DFT results

We ran HISS on an O vacancy with added 2 F near the interface of amorphous HfO2 on amorphous InGaZnO4 (0.0 Å into the amorphous HfO2 from interface 1) (remark: one site in one model; a metastable level in HSE06; includes a wider rearrangement of the stack; the same calculation in HSE06 missed its lab check) and found that its trap energy ET − EV for the +2/+1 transition, with respect to the a-InGaZnO4 valence band is 2.59 eV and its trap energy ET − EV for the +1/0 transition, with respect to the a-InGaZnO4 valence band is 1.73 eV.
We ran HSE06 on r2SCAN geometries on an H atom (neighbours Ga at 1.84 Å (which has 4 O), In at 2.03 Å (4 O); nearest O at 2.48 and 2.62 Å) at an O vacancy holding one H (charge 0; as H on metal; the missing O was bonded to 1 In and 2 Ga; nearest metals In at 1.8 Å, Ga at 1.9 Å, Ga at 2.4 Å, Zn at 2.8 Å and In at 3.0 Å) in a-In–Ga–Zn–O with cation ratio In:Ga:Zn = 2:3:1 (remark: not checked against measurements; a learned potential made the glass; this form is never the stable one in HSE06) and found that its A_iso(¹H) is 281 MHz, its ¹H hyperfine coupling tensor principal component (smallest in magnitude) is 274 MHz, its second-strongest principal hyperfine coupling to the hydrogen-1 nucleus is 276 MHz and its largest-magnitude principal value of the ¹H hyperfine tensor is 292 MHz.
We ran RPBE on r2SCAN geometries on Bi substituting for Cu at the unstable stacking fault for 1/6[11-2] slip on (111) in copper [Fm-3m, no. 225] (remark: not checked against measurements) and found that its ΔE_seg (site adjacent to the fault plane, nearest position, negative = segregation favored) is -0.193 eV.
When the dissociation of adsorbed CH3CH2CH into adsorbed CH3CH2C and adsorbed H on the Ru/Si-terminated (110) surface of CsCl-type RuSi is calculated with rev-vdW-DF2, the stretched C-H bond length in the TS geometry (bond breaking) is 1.57 Å, the absolute value of the transition-state imaginary frequency, frozen slab is 694 cm^-1, the transition-state net Bader charge of the adsorbate is -0.94 e and the ΔE_ZPE‡ for the forward reaction is -0.09 eV.
When the reaction SiH4* → SiH3* + H* on Co/Si-terminated CoSi(100) precovered with 20.5 Co per nm² (1.17 nm² cell) is calculated with RPBE//rev-vdW-DF2 (remark: an adsorbed state may be short-lived; the barrier may be too low, as DFT didn't follow the whole path), the Ea,rev (from separately adsorbed products) is 0.92 eV.
We ran CCSD(T)//ωB97X-D3(BJ) on the gas-phase dissociation AlCl(OtBu) → Al(OtBu) + Cl (remark: not checked against measurements) and found that its bond dissociation energy at 0 K is 2.94 eV.
When the argon–scandium neutral-atom pair in isolation (lowest-lying state found, unrestricted orbitals) is calculated with scalar-relativistic r2SCAN, the mean-square total spin ⟨S²⟩ at a distance of 0.2 Å is 3.75, the mean-square total spin ⟨S²⟩ at a distance of 0.25 Å is 0.75, the mean-square total spin ⟨S²⟩ at a distance of 0.3 Å is 0.75, the mean-square total spin ⟨S²⟩ at a distance of 0.35 Å is 0.75, the mean-square total spin ⟨S²⟩ at a distance of 0.4 Å is 0.75 and the mean-square total spin ⟨S²⟩ at a distance of 0.45 Å is 1.11.
When an O atom (bonded to 1 Al at 1.72 Å and 1 Ru at 1.95 Å with an angle of 116°; 1.9 Å into the amorphous Al2O3 from the electrode's outer plane) in a stack of Ru(0001)/amorphous Al2O3/Ru(0001) stack is calculated with r2SCAN ΔSCF (remark: atoms' shifts narrowly missed their lab check; one small model of the interface; the stack has a lower, rebuilt form; the shift's zero is unsure by a few tenths of an eV), the O 1s binding energy shift relative to the average in amorphous Al2O3 at 3 to 5.5 Å from the metal is -2.21 eV.
We ran r2SCAN + Boltzmann transport with a constant mean free path on Ga4NiLu [Cmcm, no. 63] (crystal structure from r2SCAN, cell edges a, c, b in order of increasing length) (remark: not checked against measurements) and found that its orbital magnetoresistance with the field perpendicular to the current (three-axis average, field × mean free path = 100 T nm) is 2.6 %, its orbital magnetoresistance with the field perpendicular to the current (three-axis average, field × mean free path = 1000 T nm) is 55 %, its three-axis-averaged longitudinal orbital magnetoresistance at Bλ = 100 T·nm is 1.6 % and its three-axis-averaged longitudinal orbital magnetoresistance at Bλ = 1000 T·nm is 25 %.
When CH3CCH* dissociation to CH2CCH* + H* over ε-TaN(10-11) with N termination is calculated with harmonic transition-state theory on optB88-vdW//rev-vdW-DF2 (remark: the same calculation in rev-vdW-DF2 missed its lab check on barriers), the 200 °C forward rate constant, log10(k/s⁻¹) is 9.0, the 300 °C forward rate constant, log10(k/s⁻¹) is 9.7, the 400 °C forward rate constant, log10(k/s⁻¹) is 10.3, the log10(k_rev/s⁻¹) at 300 °C, per site at unit coverages is 2.2 and the log10 of the reactive uptake coefficient per gas-surface collision at T = 300 °C is 0.0.
We ran HSE06 on r2SCAN geometries on a Ga atom (bonded to 4 O at 1.75 to 1.94 Å) in a-In–Ga–Zn–O with cation ratio In:Ga:Zn = 1:1:2 (defect-free, melt-quenched sample 6) (remark: such values missed their lab check; a learned potential made the glass) and found that its gallium-71 quadrupolar coupling C_Q is -35.2 MHz.
We ran r2SCAN on r2SCAN+rVV10 geometries on an N atom (in C12H34N4Zr; bonded to H, 2 C and Zr; donating an H bond to O) of reacted Zr(NEtMe)4 (turned into C12H34N4Zr (with H2 from the slab, on O)) on amorphous SiO2 with a surface OH density of 4.1 nm⁻² (adsorption density 0.69 nm⁻²) (remark: one small patch, and a learned potential made the glass; the surface is metastable, as it has a lower form; other products may be lower) and found that its ground-state partial charge on N from Bader analysis is -1.24 e, its Bader atomic charge q(N) in the core-hole final state, hole charge counted is -1.21 e and its increase in the adsorbate's Bader electron population with the core hole (an overestimate of the charge transfer) is 0.10.
We ran r2SCAN on HSE06 geometries on a defect pair of oxygen-site nitrogen and oxygen-site nitrogen (N_O–N_O) in bixbyite indium oxide [Ia-3, no. 206] (charge +3, spin 1/2, about C1 symmetry, nucleus: In with 5 O at 2.09 to 2.18 Å, 3.58 Å from the atom with the most spin) (remark: the isotropic part lacks core polarization) and found that its isotropic part of the ¹¹⁵In hyperfine interaction is 15.5 MHz and its anisotropic ¹¹⁵In hyperfine interaction constant b (A∥ = a + 2b) is 1.99 MHz.
When gaseous SnH3Br⁺ (doublet, cation of: bromotrihydridotin) is calculated with ωB97X-D3(BJ), the stockholder (Hirshfeld) charge on Sn is 0.64 e, the Hirshfeld partial charge on each hydrogen atom is -0.01 e, the stockholder (Hirshfeld) charge on Br is 0.40 e, the Sn Hirshfeld spin population is 0.02, the Hirshfeld Nα − Nβ for each H atom is 0.00 and the Br Hirshfeld spin population is 0.95.
We ran HSE06 (partly with r2SCAN force constants) + T-matrix and Boltzmann transport on interstitial aluminum (Al_i) in gallium nitride (defect charge +3, conc. 1E20 cm-3, w/o free-carrier scattering, directional avg.) (remark: the same calculation in r2SCAN missed its lab check on dopants that give free carriers; the defect's scattering is probably a little low) and found that its κL (300 K, massless defect, IFC perturbation only) is 79.1 W/m-K.
When a Si atom (bonded to 4 F, and to O of the surface) of intact adsorbed SiF4 on clean MgO(100) (adsorption density 0.71 nm⁻²) is calculated with PBEsol ΔSCF on r2SCAN+rVV10 geometries (remark: not checked against measurements), the Si 2p3/2 core-level shift with respect to Si bound to 4 F atoms in gaseous SiF4 is -3.05 eV.
When a Zn atom (bonded to 5 O at 2.01 to 2.18 Å) in InGaZnO4 (amorphous, low density, 5.24 g/cm³) (defect-free, melt-quenched sample 6) is calculated with r2SCAN (remark: such values missed their lab check; a learned potential made the glass), the ⁶⁷Zn NQCC (C_Q) is 17.0 MHz and the ηQ is 0.51.
We ran rev-vdW-DF2 on the reaction RuCl4* + Al* → RuCl3* + AlCl* on Ru(0001) (remark: this method puts whole depositions too far uphill) and found that its energy of reaction with all species adsorbed separately is -0.17 eV.
When one Ne atom in porous organosilicate glass (SiCOH) with two methyl groups to three Si (modelled as Si27C18O45H54) is calculated with PBE0-D3(BJ) on r2SCAN+rVV10 geometries (remark: not checked against measurements; the glass is a bond-switching model), the E(host + gas) − E(host) − E(free gas) at the most stable site (median of 5 cells) is -0.07 eV.
When interstitial nickel (Ni_i) in monoclinic hafnium oxide (charge +2, atom: O with 1 Ni at 1.85 Å and 3 Hf at 2.14 to 2.20 Å, 1.9 Å from the defect) is calculated with HSE06 ΔSCF on r2SCAN geometries (remark: such values missed their lab check), the O 1s BE shift referenced to the same crystallographic site in the pristine host is 1.23 eV and the O 1s binding energy minus its site-averaged value in the defect-free lattice is 0.97 eV.
We ran r2SCAN+rVV10 on wurtzite GaN co-doped with Mg (16.7% of cation sites) and Si (16.7% of cation sites) (film orientation (0001), 0% biaxial strain, single quasi-random Ga32Mg8Si8N48 supercell, mono-domain) and found that its e33 (clamped-ion) is -0.71 C m⁻², its internal-strain part of the piezoelectric stress constant e33 is 1.63 C m⁻² and its clamped-ion elastic stiffness C33 is 461 GPa.
When the gas-phase dissociative ionization e⁻ + AlH(OSiH3) → AlH⁺ + SiH3O + 2 e⁻ is calculated with PBE0-D3(BJ)//ωB97X-D3(BJ) (remark: not checked against measurements), the thermochemical onset at 0 K is 12.40 eV.
We ran rev-vdW-DF2 on one chromium atom on an unsupported 1H-phase TaS2 monolayer with one sulfur vacancy on the upper side (TS for passing through the sheet) and found that its distortion energy of the sheet is 3.80 eV.
We ran RPBE on rescaled r2SCAN geometries on a freestanding 0.88 nm thick membrane with (0001) surface orientation, made of niobium disilicide [P6_222, no. 180] (4 monolayers) and found that its Fermi-level DOS per atom is 0.777 states/(eV atom).
When an isolated [111] nanowire with a diameter of 0.75 nm, made of niobium [Im-3m, no. 229] (7-atom repeat unit) is calculated with PBEsol on rescaled r2SCAN geometries, the max. site magnetic moment is 0.14 Bohr magnetons, the lowest site magnetic moment (largest moment taken as positive) is -0.03 Bohr magnetons and the signed sum of atomic magnetic moments in the 7-atom cell is 0.81 Bohr magnetons.
When an In atom (bonded to 6 O; 2.78 Å from the defect) at interstitial H (charge +1; as a hydroxyl; nearest metals In at 2.5 Å, In at 2.7 Å, In at 2.8 Å, Zn at 2.8 Å and In at 2.9 Å) in a-In–Ga–Zn–O with cation ratio In:Ga:Zn = 2:1:2 is calculated with LAK on r2SCAN geometries (remark: such values missed their lab check, which had only other elements; a learned potential made the glass; includes a lasting rearrangement of the glass), the ¹¹⁵In NMR quadrupolar coupling parameter C_Q is 315 MHz.
When the reaction 3 Mo(CO)6(g) + 4/3 SiH3Cl(g) → Mo3Si(s) + 1/3 SiCl4(g) + 18 CO(g) + 2 H2(g) is calculated with optB88-vdW//rev-vdW-DF2 (remark: this method missed its lab check, putting depositions too far uphill), the ZPE-uncorrected reaction energy (electronic energies only) is 13.96 eV, the free energy of reaction, ΔGr, at 200 °C and a partial pressure of 1 bar for each gas is 2.27 eV, the free energy of reaction, ΔGr, at 300 °C and a partial pressure of 1 bar for each gas is 0.05 eV and the free energy of reaction, ΔGr, at 400 °C and a partial pressure of 1 bar for each gas is -2.14 eV.
When [AsO(OH)3](aq) (tetrahedral, S = 0) is calculated with B3LYP-D4/C-PCM with no outer waters, the maximum harmonic vibrational wavenumber is 3721 cm^-1.
We ran PBE0-D4//rev-vdW-DF2 on solid Ga(C7H13N)Cl2H (SMILES of C7H13N: C1CN2CCC1CC2) (molecular crystal, space group Pbcm, 4 formula units per primitive cell) (remark: the same calculation in rev-vdW-DF2 missed its lab check on differences between like compounds; melting and decomposition are ignored; this method overstates metal-organics' vapor pressures, on average over tenfold) and found that its log₁₀(P_sat/Pa) at 25 °C is -2.8, its log₁₀(P_sat/Pa) at 100 °C is 0.7, its log₁₀(P_sat/Pa) at 150 °C is 2.4, its log₁₀(P_sat/Pa) at 200 °C is 3.7 and its solid–vapour equilibrium temperature at 1 Torr is 414 K.
We ran rev-vdW-DF2//r2SCAN+rVV10 on the reaction Si3H8(g) + H* → Si2H5* + SiH4(g) (exchange with a surface group; the molecule's Si atom gives one of its own H atoms to the leaving group, and takes the surface's) at a surface Si atom that is rebonded to a step on hydrogen-terminated Si(001)-2×1 surface with SB steps in the rebonded configuration (4.73 nm² simulation cell) (remark: not checked against measurements) and found that its activation barrier from the adsorbed state is 1.67 eV, its energy of the transition state above the separated reactants is 1.21 eV, its backward barrier from the adsorbed products is 1.89 eV and its max(Ej − Ei) over all states i and later states j of the reaction path, including the desorbed state is 1.67 eV.
When a Hf atom (bonded to 4 O, and to 2 O of the surface) of intact adsorbed Hf(OMe)4 on Mo(110) with half a monolayer of O adsorbed at three-fold hollows in a (2×1) pattern (adsorption density 0.89 nm⁻²) is calculated with r2SCAN ΔSCF on r2SCAN+rVV10 geometries (remark: not checked against measurements; less sure for a transition metal in a compound), the core-level Hf 4f7/2 binding-energy shift (relative to Hf bonded to 4 O in gaseous Hf(OMe)4, after adding the adsorbate-free surface's work function) is -0.17 eV, the initial-state part of the Hf 4f7/2 shift (relative to Hf bonded to 4 O in gaseous Hf(OMe)4, after adding the adsorbate-free surface's work function) is 1.72 eV and the final-state (screening) part of the Hf 4f7/2 shift (relative to Hf bonded to 4 O in gaseous Hf(OMe)4, after adding the adsorbate-free surface's work function) is -1.89 eV.
We ran r2SCAN on oxygen-site arsenic (As_O) in zinc oxide (ground-state structure at each charge state q) (remark: not checked against measurements) and found that its minimum principal component of the elastic dipole tensor, charge state +1, Fermi level at the valence band maximum (positive for expansion) is 15.1 eV, its elastic dipole P_mid (intermediate eigenvalue, positive for outward expansion of the crystal), charge +1, EF = VBM is 15.4 eV and its maximum eigenvalue of the elastic dipole tensor Pij for q = +1 and EF = E_VBM (positive = expansive) is 18.1 eV.